Relaxed structures from a DFT study of Cr on Ti's site in TiO2 (P42/mnm)

They can include metastable forms, forms that only their symmetry keeps from distorting, and reference structures, such as a clean host or a free molecule. Many lattices were held, and may come from another functional. Learned potentials proposed many of the starting structures, and made any amorphous part.

A supercell with the defect (1 Cr, 96 O and 47 Ti atoms, charge -1, net moment 3 μB), relaxed in HSE06:
144
Lattice="0 9.1924 8.8595 9.1924 0 -8.8595 0 9.1924 -8.8595" pbc="T T T"
O 7.785 7.793 -14.761
Ti 9.186 9.178 -14.761
O 8.296 5.491 -13.279
O 5.491 8.295 -13.288
O 8.298 10.083 -13.289
Ti 6.888 11.482 -13.282
O 7.787 7.788 -11.81
Ti 4.593 9.196 -11.812
Ti 9.175 9.181 -11.809
O 5.999 10.595 -11.819
O 7.785 12.38 -11.819
Ti 9.18 13.781 -11.779
O 8.284 14.693 -10.373
O 8.295 5.491 -10.331
Ti 6.892 6.874 -10.337
O 5.488 8.296 -10.336
O 3.702 10.084 -10.336
O 8.299 10.083 -10.339
Ti 6.9 11.499 -10.317
O 5.489 12.896 -10.339
O 7.787 3.19 -8.86
Ti 4.604 4.596 -8.859
O 5.995 5.998 -8.86
O 3.19 7.785 -8.861
O 7.788 7.79 -8.86
Ti 0.022 9.216 -8.855
Ti 4.578 9.167 -8.859
Ti 9.185 9.18 -8.855
O 1.403 10.59 -8.86
O 6.002 10.599 -8.86
O 3.195 12.383 -8.86
O 7.778 12.375 -8.86
Cr 9.188 13.785 -8.86
O 6.003 15.188 -8.86
O 7.79 16.974 -8.859
O 8.298 0.892 -7.385
Ti 6.905 2.305 -7.379
O 5.488 3.701 -7.385
O 3.7 5.485 -7.382
O 8.295 5.492 -7.388
Ti 2.276 6.868 -7.387
Ti 6.915 6.884 -7.374
O 0.889 8.296 -7.381
O 5.488 8.297 -7.384
O 3.702 10.084 -7.384
O 8.3 10.084 -7.381
Ti 2.304 11.507 -7.379
Ti 6.899 11.499 -7.404
O 5.489 12.896 -7.381
Ti 6.926 16.074 -7.384
O 8.284 14.694 -7.347
O 6 1.404 -5.907
O 3.197 3.189 -5.901
O 7.785 3.188 -5.911
Ti 4.595 4.598 -5.905
O 1.407 6.003 -5.903
O 5.998 5.998 -5.91
O 3.191 7.786 -5.903
O 7.787 7.787 -5.91
Ti 4.602 9.191 -5.908
O 1.404 10.593 -5.909
O 5.998 10.594 -5.901
O 3.193 12.382 -5.91
O 7.784 12.38 -5.901
Ti 4.601 13.788 -5.904
Ti 9.178 13.784 -5.949
O 5.993 15.193 -5.9
O 3.701 0.894 -4.429
Ti 2.303 2.3 -4.429
O 0.896 3.699 -4.419
O 5.489 3.702 -4.43
O 3.702 5.488 -4.431
O 8.297 5.49 -4.44
Ti 2.31 6.905 -4.437
Ti 6.89 6.906 -4.429
O 0.891 8.296 -4.431
O 5.491 8.295 -4.432
O 3.699 10.086 -4.431
O 8.299 10.085 -4.43
Ti 2.291 11.463 -4.433
Ti 6.889 11.485 -4.439
O 0.895 12.891 -4.441
O 5.488 12.894 -4.43
O 3.701 14.679 -4.429
Ti 2.308 16.098 -4.417
Ti 6.865 16.084 -4.423
O 3.192 3.19 -2.95
Ti 0.006 4.608 -2.989
Ti 4.616 4.611 -2.954
O 5.994 6 -2.96
O 3.19 7.786 -2.953
O 7.785 7.792 -2.959
O 1.404 10.59 -2.96
O 6 10.596 -2.953
O 3.197 12.381 -2.959
Ti 4.566 13.764 -2.953
O 1.407 15.195 -2.958
O 5.998 15.192 -2.95
O 3.191 16.979 -2.959
O 1.405 6.001 -2.949
Ti 4.6 9.199 -2.928
O 7.785 12.381 -2.95
Ti 2.3 2.319 -1.482
O 0.897 3.699 -1.471
O 3.704 5.49 -1.475
Ti 2.3 6.898 -1.475
Ti 6.936 6.877 -1.469
O 0.893 8.298 -1.475
O 5.488 8.3 -1.479
O 3.704 10.082 -1.479
O 8.299 10.084 -1.475
Ti 2.253 11.512 -1.472
Ti 6.904 11.497 -1.483
O 0.904 12.88 -1.512
O 5.487 12.893 -1.475
O 3.7 14.676 -1.478
Ti 2.274 16.061 -1.465
O 0.89 17.489 -1.479
Ti 0.008 4.599 -0.003
Ti 4.604 4.613 0
O 1.404 5.999 0
O 3.188 7.784 0
Ti 4.606 9.203 -0.002
O 1.399 10.6 0
O 6.001 10.597 0
O 3.186 12.385 0
O 1.41 15.197 -0.001
O 0.896 3.699 1.471
O 3.704 5.49 1.475
Ti 2.299 6.897 1.481
O 0.894 8.299 1.475
O 5.488 8.299 1.479
O 3.704 10.083 1.479
Ti 2.274 11.526 1.469
O 0.905 12.881 1.512
O 1.405 6 2.948
Ti 4.596 9.2 2.93
Ti 0.012 4.6 2.983
O 3.19 7.786 2.953
Ti 0.011 9.21 2.957
O 1.404 10.589 2.96
O 0.892 8.298 4.43
Ti 0.008 9.194 5.909
O 1.403 10.593 5.909
